Relaxed structures from a DFT study of S on C's site at the perfect screw dislocation in SiC (F-43m)

They can include metastable forms and reference structures, such as a clean host or a free molecule. Learned potentials proposed many of the starting structures, and made any amorphous part.

The defect in the dipole's cell (C287SSi288), relaxed in r2SCAN:
576
Lattice="16.3671 -15.1168 1.5399 15.8743 15.1168 -1.5401 0 0 12.3218" pbc="T T T"
Si 23.151 7.874 -0.741
C 10.642 7.188 -0.574
C 21.356 7.284 -0.583
Si 10.644 5.302 -0.522
Si 12.425 7.828 -0.467
Si 19.551 10.429 -0.458
C 14.236 4.705 -0.383
C 19.58 4.76 -0.431
Si 16.01 5.355 -0.376
C 16.001 7.242 -0.41
Si 17.779 7.891 -0.437
C 12.422 9.714 -0.44
C 17.772 9.78 -0.397
Si 14.196 10.363 -0.367
Si 14.262 2.819 -0.273
C 14.177 12.25 -0.256
Si 15.941 12.909 -0.223
C 10.921 -0.395 0.047
Si 26.226 0.346 0.004
Si 31.347 0.306 0.017
C 15.884 14.795 -0.028
Si 4.426 0.37 0.068
C 19.765 -2.812 0.308
Si 10.876 -2.282 0.295
Si 22.897 0.568 0.259
C 4.376 2.249 0.298
Si 27.718 2.813 0.339
Si 21.534 -2.162 0.375
C 25.935 2.159 0.45
C 9.127 -2.991 0.524
Si 6.149 2.868 0.503
Si 9.094 -4.818 0.604
C 6.145 4.753 0.581
C 23.402 -5.347 0.663
Si 24.06 5.358 0.708
C 24.064 7.241 0.746
C 7.283 -5.359 0.845
Si 7.94 5.336 0.813
C 7.945 7.224 0.767
Si 25.199 -4.771 0.915
C 22.248 4.829 0.949
Si 9.742 7.817 0.925
C 25.178 -2.848 0.989
Si 20.459 7.917 0.993
C 20.458 9.805 1.038
Si 5.424 -2.135 1.145
C 8.271 -0.462 1.12
C 9.806 2.142 1.073
Si 22.239 2.991 1.057
C 11.554 4.678 1.062
Si 13.333 5.323 1.131
Si 18.681 5.385 1.116
C 13.325 7.209 1.091
C 18.678 7.273 1.088
Si 15.103 7.858 1.13
Si 11.526 10.336 1.089
C 3.652 -2.797 1.202
Si 26.972 -2.26 1.214
C 20.488 2.257 1.232
Si 11.577 2.791 1.175
C 16.907 4.737 1.175
C 15.095 9.744 1.165
Si 16.869 10.397 1.169
C 15.161 2.192 1.305
Si 16.926 2.85 1.283
C 16.844 12.283 1.281
C 26.918 -0.376 1.527
C 18.72 -0.294 1.541
Si 1.757 0.34 1.549
Si 9.947 0.264 1.461
Si 15.216 0.305 1.507
Si 20.442 0.357 1.479
C 13.467 -0.353 1.553
C 5.321 -0.255 1.575
Si 28.703 0.283 1.576
Si 13.516 -2.238 1.745
C 15.415 -12.923 1.751
Si 17.181 -12.266 1.773
C 17.076 -2.836 1.765
Si 18.839 -2.179 1.783
C 28.618 2.167 1.822
Si 3.478 2.875 1.841
C 17.157 -10.38 1.879
Si 13.584 -9.786 1.92
Si 18.933 -9.734 1.94
Si 15.347 -7.256 1.92
C 15.335 -5.371 1.882
Si 17.108 -4.721 1.88
C 11.753 -2.89 1.851
C 11.802 -10.425 1.989
C 13.569 -7.902 1.957
C 18.927 -7.846 1.966
C 20.706 -5.316 2.013
Si 11.763 -4.773 1.959
C 22.499 -2.782 2.046
Si 8.181 -2.249 2.011
Si 9.984 -7.283 2.126
Si 20.71 -7.208 2.062
C 9.985 -5.405 2.124
Si 22.497 -4.694 2.142
Si 7 0.444 2.105
C 7.055 2.307 2.096
Si 24.977 2.832 2.143
C 24.979 4.712 2.177
Si 23.153 7.888 2.342
Si 6.377 -4.692 2.448
C 8.861 4.692 2.426
C 26.115 -5.422 2.464
C 6.386 -2.791 2.541
Si 8.861 2.801 2.493
Si 21.347 5.427 2.525
C 10.644 7.19 2.506
C 21.355 7.301 2.505
Si 24.293 -2.245 2.572
Si 23.047 0.507 2.604
C 23.164 2.373 2.557
Si 10.649 5.306 2.558
Si 12.426 7.829 2.613
Si 17.777 7.89 2.645
C 12.423 9.714 2.639
Si 19.549 10.424 2.624
C 27.884 -2.895 2.736
C 14.231 4.701 2.699
C 19.575 4.77 2.652
Si 16.007 5.353 2.706
C 16 7.24 2.672
C 17.77 9.777 2.684
Si 14.197 10.364 2.713
Si 2.733 -2.174 2.807
Si 29.651 -2.241 2.844
C 12.48 2.157 2.78
C 17.82 2.229 2.845
Si 14.254 2.813 2.809
Si 19.584 2.884 2.767
C 14.18 12.25 2.823
Si 15.943 12.91 2.858
C 21.388 -0.253 3.043
Si 12.531 0.276 3.044
Si 17.843 0.342 3.044
C 10.729 -0.377 3.133
C 29.618 -0.355 3.052
C 2.638 -0.291 3.054
C 16.106 -0.324 3.075
Si 31.364 0.307 3.089
Si 4.371 0.36 3.139
C 15.891 14.796 3.056
Si 26.068 0.28 3.172
C 18.08 -12.891 3.291
Si 14.515 -12.297 3.329
C 14.414 -2.868 3.302
Si 16.173 -2.208 3.27
C 14.483 -10.409 3.436
Si 16.259 -9.76 3.429
C 18.014 -5.339 3.446
Si 14.437 -4.752 3.414
C 19.761 -2.799 3.387
Si 10.833 -2.253 3.376
C 4.375 2.25 3.378
Si 27.704 2.799 3.429
C 19.83 -10.358 3.487
C 16.247 -7.874 3.461
Si 12.671 -7.283 3.516
Si 18.026 -7.227 3.489
C 12.665 -5.4 3.485
Si 19.794 -4.692 3.509
Si 21.531 -2.134 3.453
C 24.374 -0.445 3.472
C 25.93 2.153 3.539
Si 10.897 -9.798 3.578
Si 21.61 -9.728 3.626
C 10.89 -7.92 3.621
C 21.609 -7.847 3.634
C 9.045 -2.819 3.601
Si 6.139 2.922 3.593
C 23.408 -5.366 3.738
Si 9.065 -4.741 3.682
C 6.14 4.781 3.668
Si 23.402 -7.251 3.791
Si 24.05 5.354 3.792
C 7.947 7.224 3.848
C 24.06 7.239 3.825
C 7.279 -5.339 3.927
Si 7.943 5.34 3.894
Si 25.22 -4.822 3.976
C 25.251 -2.986 4.04
C 22.245 4.797 4.027
Si 9.744 7.813 4.012
Si 22.246 2.924 4.115
C 11.548 4.669 4.146
Si 20.454 7.918 4.08
C 20.451 9.8 4.124
Si 5.425 -2.156 4.224
C 9.786 2.114 4.176
Si 13.329 5.319 4.213
Si 18.678 5.387 4.201
C 13.323 7.207 4.172
C 18.675 7.273 4.171
Si 15.101 7.858 4.212
C 15.094 9.745 4.246
Si 11.527 10.33 4.172
C 3.651 -2.807 4.282
Si 27.004 -2.282 4.291
C 20.481 2.257 4.304
Si 11.567 2.777 4.265
C 16.905 4.738 4.258
Si 16.869 10.398 4.25
C 15.16 2.192 4.385
Si 16.925 2.851 4.366
C 16.846 12.286 4.362
Si 20.489 0.363 4.532
C 13.464 -0.356 4.604
C 27.04 -0.396 4.564
C 5.262 -0.29 4.633
C 18.737 -0.283 4.607
Si 1.764 0.34 4.639
Si 15.211 0.304 4.573
Si 28.743 0.274 4.64
Si 6.982 0.417 4.622
Si 9.9 0.239 4.72
C 15.42 -12.923 4.831
C 17.076 -2.833 4.847
Si 13.511 -2.241 4.815
Si 17.184 -12.267 4.853
C 11.748 -2.896 4.91
Si 18.84 -2.169 4.862
C 28.625 2.159 4.899
Si 3.479 2.875 4.924
C 17.158 -10.381 4.959
Si 13.581 -9.789 5.004
Si 18.933 -9.736 5.02
C 13.569 -7.903 5.04
C 18.924 -7.852 5.045
Si 15.347 -7.257 5.002
C 15.334 -5.371 4.965
Si 11.761 -4.778 5.028
Si 17.109 -4.72 4.961
C 11.801 -10.431 5.073
Si 20.707 -7.218 5.14
C 20.699 -5.333 5.089
C 22.486 -2.832 5.092
Si 9.981 -7.285 5.19
C 9.981 -5.407 5.174
Si 22.489 -4.718 5.209
C 24.36 -0.462 5.182
C 7.044 2.239 5.154
Si 24.95 2.802 5.201
Si 8.174 -2.3 5.269
C 24.966 4.697 5.256
Si 23.149 7.877 5.424
Si 6.366 -4.705 5.538
Si 24.297 -2.311 5.465
C 8.851 4.687 5.506
C 26.119 -5.436 5.55
C 6.367 -2.818 5.644
C 8.264 -0.471 5.608
C 23.146 2.284 5.59
Si 8.841 2.795 5.572
Si 10.645 5.301 5.641
Si 21.35 5.414 5.595
C 10.643 7.183 5.589
C 21.354 7.29 5.584
C 19.576 4.766 5.733
Si 12.424 7.826 5.696
Si 17.778 7.893 5.728
C 12.423 9.711 5.723
Si 19.55 10.43 5.707
C 27.896 -2.907 5.822
Si 19.589 2.879 5.84
C 14.235 4.706 5.781
Si 16.009 5.357 5.789
C 16 7.244 5.754
C 17.771 9.781 5.767
Si 14.196 10.363 5.796
Si 2.737 -2.168 5.889
Si 29.654 -2.243 5.926
C 12.498 2.161 5.863
C 17.822 2.227 5.927
Si 14.261 2.82 5.891
C 14.179 12.248 5.907
Si 15.941 12.909 5.94
C 29.633 -0.358 6.132
C 2.668 -0.285 6.143
C 21.317 -0.327 6.069
Si 26.019 0.228 6.075
Si 12.614 0.276 6.123
Si 17.851 0.34 6.115
Si 23.006 0.463 6.086
C 15.889 14.795 6.135
C 10.921 -0.394 6.21
C 16.099 -0.321 6.156
Si 31.366 0.306 6.172
Si 4.428 0.37 6.23
Si 16.17 -2.207 6.35
C 18.081 -12.891 6.373
Si 14.514 -12.298 6.409
C 14.406 -2.864 6.382
C 14.484 -10.412 6.516
Si 16.258 -9.762 6.509
C 16.246 -7.877 6.541
C 18.011 -5.346 6.526
Si 14.432 -4.75 6.495
C 19.754 -2.821 6.461
Si 10.876 -2.282 6.458
Si 21.523 -2.171 6.498
C 4.377 2.249 6.459
Si 27.684 2.773 6.496
C 19.83 -10.357 6.569
Si 12.664 -7.282 6.597
Si 18.023 -7.231 6.568
C 12.656 -5.396 6.566
Si 19.789 -4.705 6.585
C 25.899 2.112 6.595
Si 10.884 -9.805 6.658
Si 21.609 -9.722 6.716
C 10.88 -7.913 6.701
C 21.609 -7.843 6.718
C 9.127 -2.99 6.686
Si 6.15 2.868 6.664
C 6.145 4.753 6.742
C 23.406 -5.361 6.813
Si 9.094 -4.817 6.766
Si 23.403 -7.247 6.871
Si 24.057 5.348 6.869
C 7.944 7.224 6.928
C 24.062 7.235 6.908
C 7.283 -5.357 7.008
Si 25.206 -4.78 7.032
Si 7.939 5.336 6.974
C 25.213 -2.909 7.067
C 22.253 4.791 7.097
Si 9.739 7.821 7.084
C 9.805 2.143 7.235
Si 22.263 2.924 7.179
C 11.553 4.681 7.227
Si 20.46 7.913 7.159
C 20.458 9.803 7.203
Si 11.52 10.339 7.248
Si 26.98 -2.265 7.347
Si 5.423 -2.135 7.308
C 8.27 -0.462 7.282
Si 11.576 2.793 7.339
C 16.907 4.737 7.339
Si 13.331 5.324 7.295
Si 18.683 5.384 7.28
C 13.323 7.211 7.255
C 18.678 7.272 7.252
Si 15.101 7.859 7.294
C 15.091 9.746 7.329
Si 16.866 10.397 7.333
C 3.651 -2.796 7.366
C 20.496 2.245 7.377
Si 16.929 2.85 7.448
C 16.84 12.283 7.446
C 15.163 2.193 7.469
C 26.968 -0.389 7.584
Si 9.947 0.265 7.623
Si 20.481 0.348 7.594
C 13.468 -0.353 7.718
C 5.321 -0.255 7.739
C 18.74 -0.296 7.691
Si 1.759 0.34 7.712
Si 15.218 0.306 7.673
Si 28.705 0.27 7.686
C 15.42 -12.924 7.912
Si 17.182 -12.266 7.934
C 17.079 -2.837 7.926
Si 13.516 -2.238 7.908
Si 18.845 -2.179 7.938
C 17.157 -10.38 8.04
C 15.334 -5.373 8.043
Si 17.109 -4.723 8.039
C 11.753 -2.89 8.014
C 28.612 2.156 7.974
Si 3.478 2.875 8.002
C 11.791 -10.446 8.148
Si 13.574 -9.798 8.081
Si 18.932 -9.735 8.101
C 13.565 -7.909 8.118
C 18.925 -7.849 8.126
Si 15.344 -7.26 8.08
Si 11.763 -4.775 8.12
Si 20.708 -7.212 8.22
C 20.703 -5.326 8.169
C 22.497 -2.814 8.16
Si 8.181 -2.249 8.172
Si 9.982 -7.287 8.288
C 9.984 -5.408 8.285
Si 22.494 -4.703 8.283
Si 7 0.445 8.268
C 7.055 2.308 8.257
Si 24.974 2.802 8.28
C 24.979 4.697 8.333
Si 24.308 -2.255 8.547
Si 23.07 0.479 8.475
Si 23.154 7.88 8.502
C 26.11 -5.419 8.614
Si 6.376 -4.693 8.611
C 8.859 4.696 8.588
C 6.386 -2.792 8.703
C 23.183 2.327 8.691
Si 8.86 2.803 8.655
Si 10.646 5.312 8.722
Si 21.361 5.395 8.677
C 10.639 7.202 8.671
C 21.36 7.28 8.665
C 24.476 -0.509 8.8
C 19.582 4.758 8.811
C 15.999 7.24 8.834
Si 12.422 7.834 8.776
Si 17.777 7.889 8.807
C 12.415 9.72 8.804
C 17.769 9.776 8.846
Si 19.548 10.423 8.786
C 27.877 -2.894 8.896
C 12.48 2.158 8.942
Si 19.6 2.871 8.916
C 14.231 4.701 8.861
Si 16.007 5.353 8.868
Si 14.191 10.367 8.877
Si 2.73 -2.174 8.971
Si 29.642 -2.24 9.002
C 17.831 2.224 9.006
Si 14.254 2.813 8.971
C 14.167 12.254 8.989
Si 15.934 12.911 9.022
C 29.609 -0.355 9.197
C 2.635 -0.292 9.22
C 16.122 -0.323 9.238
C 21.439 -0.255 9.163
Si 26.051 0.241 9.187
Si 12.531 0.277 9.206
Si 17.868 0.336 9.2
Si 31.356 0.306 9.245
C 15.875 14.797 9.221
C 10.729 -0.378 9.294
Si 4.369 0.36 9.303
Si 16.18 -2.209 9.431
C 18.081 -12.891 9.452
Si 14.506 -12.302 9.485
C 14.418 -2.868 9.463
C 19.781 -2.799 9.542
Si 10.833 -2.254 9.538
C 4.374 2.251 9.54
C 14.48 -10.413 9.595
C 19.83 -10.358 9.649
Si 16.256 -9.762 9.589
C 16.246 -7.875 9.621
Si 18.025 -7.227 9.648
C 12.665 -5.403 9.645
C 18.017 -5.339 9.606
Si 14.438 -4.753 9.575
Si 21.561 -2.13 9.564
Si 27.69 2.782 9.579
Si 10.891 -9.81 9.735
Si 12.669 -7.287 9.676
Si 19.798 -4.692 9.662
C 25.919 2.123 9.686
Si 21.609 -9.728 9.787
C 10.889 -7.927 9.782
C 21.608 -7.847 9.795
Si 9.064 -4.744 9.843
C 9.045 -2.82 9.762
Si 6.138 2.923 9.755
C 6.14 4.784 9.83
Si 23.4 -7.249 9.95
C 23.402 -5.363 9.897
Si 24.056 5.338 9.944
C 7.944 7.232 10.011
C 24.061 7.229 9.985
C 7.279 -5.344 10.089
Si 25.212 -4.811 10.117
Si 7.943 5.345 10.056
C 25.23 -2.962 10.165
C 22.26 4.759 10.187
Si 9.738 7.829 10.178
Si 20.457 7.91 10.235
C 9.785 2.115 10.337
Si 22.271 2.871 10.273
C 11.547 4.671 10.306
C 13.322 7.209 10.333
C 18.677 7.267 10.33
C 20.452 9.794 10.282
Si 11.518 10.339 10.338
C 3.65 -2.808 10.444
Si 26.988 -2.276 10.445
Si 5.424 -2.157 10.385
Si 11.566 2.778 10.425
C 16.908 4.734 10.417
Si 13.329 5.32 10.374
Si 18.683 5.38 10.357
Si 15.101 7.858 10.372
C 15.093 9.746 10.406
Si 16.868 10.398 10.41
C 15.164 2.191 10.544
C 20.498 2.246 10.465
Si 16.93 2.847 10.523
C 16.843 12.286 10.522
C 27.005 -0.384 10.706
Si 15.217 0.303 10.731
Si 20.538 0.366 10.667
C 13.468 -0.357 10.764
C 5.261 -0.29 10.795
C 18.777 -0.288 10.768
Si 1.755 0.34 10.803
Si 28.733 0.273 10.776
Si 6.981 0.417 10.783
Si 9.9 0.239 10.88
C 15.415 -12.924 10.989
Si 17.181 -12.268 11.012
C 17.088 -2.832 11.008
Si 13.512 -2.242 10.975
Si 18.856 -2.171 11.017
C 17.157 -10.382 11.119
C 15.337 -5.37 11.125
Si 17.113 -4.719 11.121
C 11.749 -2.897 11.07
C 28.622 2.161 11.057
Si 3.477 2.876 11.085
C 11.797 -10.441 11.232
Si 13.576 -9.794 11.162
Si 18.932 -9.737 11.18
C 13.568 -7.906 11.201
C 18.924 -7.851 11.206
Si 15.347 -7.257 11.162
Si 11.761 -4.779 11.188
Si 9.981 -7.29 11.348
Si 20.705 -7.219 11.3
C 9.981 -5.41 11.334
C 20.695 -5.332 11.251
C 22.478 -2.827 11.27
C 7.044 2.24 11.315
Si 22.478 -4.729 11.369
Si 8.174 -2.301 11.429
Si 24.962 2.793 11.358
C 24.968 4.689 11.418
S 24.382 -0.35 11.507
Si 24.286 -2.479 11.644
C 26.102 -5.402 11.723
Si 6.366 -4.708 11.698
Si 8.84 2.795 11.732
C 8.851 4.688 11.666
Si 21.354 5.408 11.745
C 6.367 -2.82 11.804
C 8.263 -0.472 11.768
C 23.141 2.287 11.834
C 27.871 -2.893 11.994
Si 2.736 -2.168 12.048
C 12.499 2.16 12.021
Si 19.594 2.874 11.997
Si 29.639 -2.24 12.093
C 17.827 2.224 12.086
C 29.591 -0.353 12.306
C 2.664 -0.285 12.303
C 16.106 -0.322 12.312
C 21.324 -0.3 12.298
Si 12.614 0.276 12.281
Si 17.861 0.337 12.269
C 18.078 -12.89 12.534
C 14.408 -2.863 12.542
Si 16.174 -2.207 12.508
Si 14.514 -12.298 12.566
C 14.484 -10.411 12.676
C 19.83 -10.356 12.73
Si 16.259 -9.761 12.669
C 16.247 -7.875 12.702
Si 18.025 -7.229 12.73
C 12.657 -5.395 12.726
C 18.014 -5.342 12.688
Si 14.434 -4.75 12.655
Si 19.791 -4.699 12.75
Si 10.887 -9.804 12.814
Si 12.666 -7.282 12.756
Si 21.609 -9.72 12.878
C 10.88 -7.914 12.862
C 21.609 -7.838 12.88
Si 23.403 -7.243 13.036
